crystal	space group	theory	index of refraction along a at a wavelength of 589 nm	refractive index n along [010] at λ = 589 nm	refractive index at 589 nm for light polarized along c
KBa₂NpO₅	Immm	r2SCAN shifted to the HSE06 gap	1.88	1.88	1.96